ScTa6Sn6 (P6/mmm) / DFT (r2SCAN) / number of 5p electrons per tin atom in filled states: 2.8 / barycentre of the filled part of the Sn 5p band referenced to the Fermi energy: -3.19 eV
Au4GaSnSb2 (I4/mmm) / DFT (r2SCAN) / number of 5d electrons per gold atom in filled states: 9.6 / barycentre of the filled part of the Au 5d band referenced to the Fermi energy: -4.87 eV / number of 4s electrons per gallium atom in filled states: 1.7 / barycentre of the filled part of the Ga 4s band referenced to the Fermi energy: -5.62 eV / number of 4p electrons per gallium atom in filled states: 1.9 / barycentre of the filled part of the Ga 4p band referenced to the Fermi energy: -3.84 eV
CrAlB (Cmcm) / DFT (r2SCAN) / number of 3d electrons per chromium atom in filled states: 5.4 / barycentre of the filled part of the Cr 3d band referenced to the Fermi energy: -2.54 eV / number of 3p electrons per aluminum atom in filled states: 2.1 / barycentre of the filled part of the Al 3p band referenced to the Fermi energy: -4.89 eV / number of 2p electrons per boron atom in filled states: 2.5 / barycentre of the filled part of the B 2p band referenced to the Fermi energy: -5.74 eV
Th7Ni3 (P63mc) / DFT (r2SCAN) / number of 6d electrons per thorium atom in filled states: 2.9 / barycentre of the filled part of the Th 6d band referenced to the Fermi energy: -1.82 eV / number of 5f electrons per thorium atom in filled states: 0.5 / barycentre of the filled part of the Th 5f band referenced to the Fermi energy: -1.31 eV / number of 3d electrons per nickel atom in filled states: 8.7 / barycentre of the filled part of the Ni 3d band referenced to the Fermi energy: -2.48 eV
Sr6TeSe5 (C2/m) / r2SCAN+rVV10 / number of 5s electrons per tellurium atom in filled states: 1.8 / centre of gravity of the occupied Te 5s states with respect to the top of the valence band: -9.48 eV / number of 5p electrons per tellurium atom in filled states: 5.5 / centre of gravity of the occupied Te 5p states with respect to the top of the valence band: -0.99 eV / number of 4p electrons per selenium atom in filled states: 5.5 / centre of gravity of the occupied Se 4p states with respect to the top of the valence band: -1.33 eV
Sr3TeO6 (R-3) / DFT (r2SCAN) / number of 5s electrons per tellurium atom in filled states: 0.7 / centre of gravity of the occupied Te 5s states with respect to the top of the valence band: -8.45 eV / number of 5p electrons per tellurium atom in filled states: 1.2 / centre of gravity of the occupied Te 5p states with respect to the top of the valence band: -4.55 eV / number of 2p electrons per oxygen atom in filled states: 5.2 / centre of gravity of the occupied O 2p states with respect to the top of the valence band: -1.66 eV
Mg4PtGa3 (Pmm2) / DFT (r2SCAN) / number of 5d electrons per platinum atom in filled states: 9.3 / barycentre of the filled part of the Pt 5d band referenced to the Fermi energy: -3.46 eV / number of 4s electrons per gallium atom in filled states: 1.4 / barycentre of the filled part of the Ga 4s band referenced to the Fermi energy: -6.46 eV / number of 4p electrons per gallium atom in filled states: 2.9 / barycentre of the filled part of the Ga 4p band referenced to the Fermi energy: -3.09 eV
La3ZnGa3 (C2/m) / DFT (r2SCAN) / number of 4s electrons per gallium atom in filled states: 1.2 / barycentre of the filled part of the Ga 4s band referenced to the Fermi energy: -5.99 eV / number of 4p electrons per gallium atom in filled states: 2.3 / barycentre of the filled part of the Ga 4p band referenced to the Fermi energy: -1.62 eV
Au4SnBi2Sb (I4/mmm) / r2SCAN+rVV10 / number of 6s electrons per bismuth atom in filled states: 1.9 / barycentre of the filled part of the Bi 6s band referenced to the Fermi energy: -11.07 eV / number of 6p electrons per bismuth atom in filled states: 3.2 / barycentre of the filled part of the Bi 6p band referenced to the Fermi energy: -3.43 eV / number of 5s electrons per antimony atom in filled states: 1.9 / barycentre of the filled part of the Sb 5s band referenced to the Fermi energy: -9.26 eV
Pd4In3Sn (Im-3m) / DFT (r2SCAN) / number of 4d electrons per palladium atom in filled states: 9.4 / barycentre of the filled part of the Pd 4d band referenced to the Fermi energy: -3.37 eV / number of 5s electrons per indium atom in filled states: 1.0 / barycentre of the filled part of the In 5s band referenced to the Fermi energy: -6.53 eV / number of 5p electrons per indium atom in filled states: 2.1 / barycentre of the filled part of the In 5p band referenced to the Fermi energy: -3.99 eV
RbPb2MoF8 (P2/m) / r2SCAN+U / number of 4d electrons per molybdenum atom in filled states: 3.8 / centre of gravity of the occupied Mo 4d states with respect to the top of the valence band: -2.21 eV / number of 2p electrons per fluorine atom in filled states: 5.6 / centre of gravity of the occupied F 2p states with respect to the top of the valence band: -3.78 eV
BaSr2PbO5 (Immm) / DFT (r2SCAN) / number of 5p electrons per barium atom in filled states: 5.9 / centre of gravity of the occupied Ba 5p states with respect to the top of the valence band: -11.62 eV / number of 6s electrons per lead atom in filled states: 0.9 / centre of gravity of the occupied Pb 6s states with respect to the top of the valence band: -6.86 eV / number of 6p electrons per lead atom in filled states: 0.9 / centre of gravity of the occupied Pb 6p states with respect to the top of the valence band: -3.02 eV
BaPtAs (P213) / r2SCAN+rVV10 / number of 4p electrons per arsenic atom in filled states: 4.1 / barycentre of the filled part of the As 4p band referenced to the Fermi energy: -3.65 eV
La2Pt6Sb (C2/m) / DFT (r2SCAN) / number of 5d electrons per lanthanum atom in filled states: 2.1 / barycentre of the filled part of the La 5d band referenced to the Fermi energy: -3.44 eV / number of 4f electrons per lanthanum atom in filled states: 0.2 / barycentre of the filled part of the La 4f band referenced to the Fermi energy: -2.62 eV / number of 5d electrons per platinum atom in filled states: 9.0 / barycentre of the filled part of the Pt 5d band referenced to the Fermi energy: -3.41 eV
La2MgRhO6 (P-1) / DFT (r2SCAN) / number of 2p electrons per oxygen atom in filled states: 4.9 / barycentre of the filled part of the O 2p band referenced to the Fermi energy: -3.26 eV
La3Pt4Al7 (C2/m) / DFT (r2SCAN) / number of 3p electrons per aluminum atom in filled states: 2.1 / barycentre of the filled part of the Al 3p band referenced to the Fermi energy: -3.27 eV